the aqueous conversion of [Ti(C6H5O)(OH)3(H2O)] (distorted trigonal bipyramidal, singlet, ligand bound by 1 phenolic O) to [Ti(C6H5O)(OH)3] (tetrahedral, singlet, ligand bound by 1 phenolic O), balanced by liquid water; ligand, in any protonation state: phenolate by ωB97M-V/SMD//B3LYP-D4 with no outer waters (remark: not checked against measurements) => standard Gibbs energy change at 25 °C -4.7 kJ/mol
aqueous conversion of [La(OH)3(H2O)5] (dodecahedral, singlet) to [La(OH)3(H2O)2] (square pyramidal, singlet), H₂O(l) used to balance the equation by ωB97M-V/SMD//B3LYP-D4 with 12 explicit outer waters and a learned potential's vibrations (remark: not checked against measurements; unsure by about 10 kJ/mol) => standard Gibbs energy change at 25 °C 15.0 kJ/mol
aqueous conversion of [Cd(NO3)(OH)(H2O)4] (distorted octahedral, singlet, ligand bound by 1 O) to [Cd(NO3)(OH)(H2O)3] (octahedral, singlet, ligand bound by 2 O), balanced by liquid water; ligand, in any protonation state: nitrate by r²SCAN-D4/SMD//B3LYP-D4 with no outer waters (remark: not checked against measurements) => standard Gibbs energy change at 25 °C -11.3 kJ/mol
aqueous conversion of [Zn(C2HO4)(H2O)4]⁺ (octahedral, singlet, ligand bound by 2 carboxyl O, protonated at carboxyl O) to [Zn(C2HO4)(H2O)5]⁺ (octahedral, singlet, ligand bound by 1 carboxyl O, protonated at carboxyl O), balanced by liquid water; ligand, in any protonation state: oxalate by r²SCAN-D4/SMD//B3LYP-D4 with no outer waters (remark: not checked against measurements) => standard Gibbs energy change at 25 °C 4.3 kJ/mol
aqueous conversion of [Hf(NH2O)(OH)3(H2O)2] (distorted pentagonal bipyramidal, singlet, ligand bound by 1 O on N and 1 amine N) to [Hf(NH2OH)(OH)4(H2O)] (octahedral, singlet, ligand bound by 1 O on N, protonated at amine N), balanced by liquid water; ligand, in any protonation state: hydroxylamine by r²SCAN-D4/SMD//B3LYP-D4 with no outer waters (remark: not checked against measurements) => standard Gibbs energy change at 25 °C -2.4 kJ/mol
the aqueous conversion of [RuO2F(OH)2]⁻ (trigonal bipyramidal, singlet) to [RuO2F(OH)2]⁻ (trigonal bipyramidal, triplet) by r²SCAN-D4/SMD//B3LYP-D4 with no outer waters (remark: not checked against measurements; a closed shell was kept, though an open one is lower) => standard Gibbs energy change at 25 °C -7.2 kJ/mol
aqueous conversion of [Cu(C3H4N2)(H2O)2]⁺ (distorted T-shaped, singlet, ligand bound by 1 ring N, protonated at ring N) to [Cu(C3H4N2)(H2O)3]⁺ (tetrahedral, singlet, ligand bound by 1 ring N, protonated at ring N), balanced by liquid water; ligand, in any protonation state: imidazole by PBE0-D3(BJ)/SMD//B3LYP-D4 with no outer waters (remark: not checked against measurements) => standard Gibbs energy change at 25 °C 10.9 kJ/mol
aqueous conversion of [Ta(C3H2O4)(C3H3O4)(OH)2(H2O)] (distorted octahedral, singlet, ligand bound by 3 carboxyl O, protonated at carboxyl O) to [Ta(C3H2O4)(C3H3O4)(OH)2] (octahedral, singlet, ligand bound by 4 carboxyl O, protonated at carboxyl O), balanced by liquid water; ligand, in any protonation state: malonate by r²SCAN-D4/SMD//B3LYP-D4 with no outer waters (remark: not checked against measurements) => standard Gibbs energy change at 25 °C -12.8 kJ/mol